sapphire (Al<sub>2</sub>O<sub>3</sub>), Rh<sub>i</sub>, charge 0, spin 1/2, about C1 symmetry, nucleus: O with 4 Al at 1.89 to 2.01 Å and 1 Rh at 2.41 Å, 2.41 Å from the atom with the most spin by r2SCAN on HSE06 geometries (remark: in a test radical the isotropic part was over 25% off the all-electron value) → isotropic ¹⁷O hyperfine constant A<sub>iso</sub> -46.3 MHz, electron–nuclear dipolar coupling constant T for ¹⁷O (A∥ = A<sub>iso</sub> + 2T) -7.87 MHz
monoclinic ZrO<sub>2</sub> [P2<sub>1</sub>/c], Co<sub>Zr</sub>, charge +2, spin 5/2, about C1 symmetry, nucleus: O with 3 Zr at 2.15 to 2.23 Å, 2.93 Å from the atom with the most spin by DD-PBE0 on HSE06 geometries (remark: a lower, rearranged state exists; the ground state is unsure) → isotropic ¹⁷O hyperfine constant A<sub>iso</sub> -9.04 MHz, electron–nuclear dipolar coupling constant T for ¹⁷O (A∥ = A<sub>iso</sub> + 2T) -23.8 MHz, electric quadrupole interaction constant eQV_zz/h of O-17 -12.7 MHz, net unpaired spin inside the atomic Voronoi polyhedron 0.770 electrons
orthorhombic HfO<sub>2</sub> [Pca2<sub>1</sub>], (Ti<sub>Hf</sub>–V<sub>O</sub>) defect complex, charge +1, spin 1/2, on the O site with 4 Hf at a mean 2.18 Å, about C1 symmetry, nucleus: O with 1 Ti at 1.91 Å and 2 Hf at 2.12 to 2.13 Å, 1.91 Å from the atom with the most spin by HSE06 (remark: the electron may be partly the host's own) → isotropic ¹⁷O hyperfine constant A<sub>iso</sub> 4.53 MHz, electron–nuclear dipolar coupling constant T for ¹⁷O (A∥ = A<sub>iso</sub> + 2T) -0.82 MHz, electric quadrupole interaction constant eQV_zz/h of O-17 1.63 MHz, quadrupole asymmetry parameter 0.56, net unpaired spin inside the atomic Voronoi polyhedron -0.002 electrons, s-orbital spin population in the atom's PAW sphere -0.001 electrons
HfZrO4 [Pc], C on O's site next to Ga on Hf's site, polar orthorhombic phase, Hf and Zr in alternate (001) planes, charge 0, spin 1/2, on the O site with 2 Hf and 1 Zr at a mean 2.11 Å, about C1 symmetry, nucleus: O with 2 Zr at 2.03 to 2.16 Å and 1 Hf at 2.07 Å, 2.7 Å from the atom with the most spin by HSE06 (remark: this charge is never the stable one) → isotropic ¹⁷O hyperfine constant A<sub>iso</sub> -12.3 MHz, electron–nuclear dipolar coupling constant T for ¹⁷O (A∥ = A<sub>iso</sub> + 2T) -4.81 MHz, electric quadrupole interaction constant eQV_zz/h of O-17 1.51 MHz, quadrupole asymmetry parameter 0.29, net unpaired spin inside the atomic Voronoi polyhedron 0.032 electrons, s-orbital spin population in the atom's PAW sphere 0.002 electrons
β-Ga<sub>2</sub>O<sub>3</sub> [C2/m], (Li<sub>Ga</sub>–Sn<sub>Ga</sub>) defect complex, charge +1, spin 1, on the Ga site with 4 O at a mean 1.84 Å and the Ga site with 6 O at a mean 2.00 Å, about Cs symmetry, nucleus: O with 2 Ga at 1.89 to 2.01 Å and 1 Li at 1.93 Å, with the most spin, mean of 2 alike by DD-PBE0 on HSE06 geometries → isotropic ¹⁷O hyperfine constant A<sub>iso</sub> -30.0 MHz, electron–nuclear dipolar coupling constant T for ¹⁷O (A∥ = A<sub>iso</sub> + 2T) -64.3 MHz, electric quadrupole interaction constant eQV_zz/h of O-17 -12.8 MHz, net unpaired spin inside the atomic Voronoi polyhedron 0.844 electrons
α-quartz GeO<sub>2</sub> [P3<sub>1</sub>21], (Al<sub>Ge</sub>–Si<sub>Ge</sub>) defect complex, charge +1, spin 1, about C1 symmetry, nucleus: O with 1 Si at 1.60 Å and 1 Ge at 1.76 Å, 4.94 Å from the atom with the most spin by PBEsol on HSE06 geometries → isotropic ¹⁷O hyperfine constant A<sub>iso</sub> -2.26 MHz, electron–nuclear dipolar coupling constant T for ¹⁷O (A∥ = A<sub>iso</sub> + 2T) -6.81 MHz, electric quadrupole interaction constant eQV_zz/h of O-17 -5.71 MHz, net unpaired spin inside the atomic Voronoi polyhedron 0.085 electrons
alpha-quartz SiO<sub>2</sub>, (Ge<sub>Si</sub>–Zr<sub>Si</sub>) defect complex, charge -1, spin 1/2, about C1 symmetry, nucleus: O with 1 Si at 1.59 Å and 1 Ge at 1.83 Å, 1.83 Å from the atom with the most spin by HSE06 (remark: a lower, rearranged state exists) → isotropic ¹⁷O hyperfine constant A<sub>iso</sub> -140 MHz, electron–nuclear dipolar coupling constant T for ¹⁷O (A∥ = A<sub>iso</sub> + 2T) -20.2 MHz, electric quadrupole interaction constant eQV_zz/h of O-17 -4.63 MHz, quadrupole asymmetry parameter 0.60, net unpaired spin inside the atomic Voronoi polyhedron 0.131 electrons, s-orbital spin population in the atom's PAW sphere 0.016 electrons
zircon-type HfSiO<sub>4</sub>, (La<sub>Hf</sub>–H<sub>i</sub>) defect complex, charge +2, spin 1, about C1 symmetry, nucleus: O with 1 Si at 1.66 Å and 2 Hf at 2.20 to 2.31 Å, 7.76 Å from the atom with the most spin by DD-PBE0 on HSE06 geometries (remark: the defect's images may have set the spin's place) → isotropic ¹⁷O hyperfine constant A<sub>iso</sub> -30.4 MHz, electron–nuclear dipolar coupling constant T for ¹⁷O (A∥ = A<sub>iso</sub> + 2T) -32.4 MHz, net unpaired spin inside the atomic Voronoi polyhedron 0.388 electrons